Calculated properties

Hf$_{6}$C$_{3}$O$_{2}$N (space group C2/m, #12) was studied in DFT-r2SCAN, where its permittivity at 633 nm (ε1) equals -8.4 and its permittivity at 633 nm (ε2) equals 10. Within DFT-r2SCAN, ScPtZn4 (space group P6/mmm) is found to have a permittivity at 633 nm (ε1) of -8.6 and a permittivity at 633 nm (ε2) of 17. Within DFT-r2SCAN, LaFe$_{3}$Al$_{2}$ (space group P6/mmm, #191) is found to have a permittivity at 633 nm (ε1) of 2.0 and a permittivity at 633 nm (ε2) of 24. Nd$_{3}$Pt$_{4}$ (space group R$\bar{3}$, #148) was studied in DFT-r2SCAN, where its permittivity at 633 nm (ε1) equals 1.8 and its permittivity at 633 nm (ε2) equals 24. Within DFT-r2SCAN, W2Rh9Cu (space group P4/mmm) is found to have a permittivity at 633 nm (ε1) of -2.1 and a permittivity at 633 nm (ε2) of 52. Ag4Zn3Al2 (space group P-1) was studied in DFT-r2SCAN, where its permittivity at 633 nm (ε1) equals -11 and its permittivity at 633 nm (ε2) equals 28. Within DFT-r2SCAN, HfTi2V (space group P4/mmm) is found to have a permittivity at 633 nm (ε1) of 2.2 and a permittivity at 633 nm (ε2) of 16. Y$_{8}$SiBi$_{3}$Te$_{4}$ (space group R$\bar{3}$m, #166) was studied in r2SCAN+rVV10, where its permittivity at 633 nm (ε1) equals 9.7 and its permittivity at 633 nm (ε2) equals 8.7.